{"compound": "Y8CoAl3", "space_group": "P63mc", "method": "r2SCAN", "largest spin moment within a sphere [μB]": 1.12, "best other order less best altermagnet [meV per magnetic atom]": -6.3}
{"compound": "CaZrCu4Al2", "space_group": "P-6m2", "method": "r2SCAN", "remark": "metallic, and in good metals electrons carry most of the heat", "bulk over shear modulus": 1.69, "longitudinal sound speed [km/s]": 5.16, "transverse sound speed [km/s]": 2.97, "mean sound speed [km/s]": 3.30, "Debye temperature [K]": 384, "minimum lattice thermal conductivity [W/(m K)]": 0.95}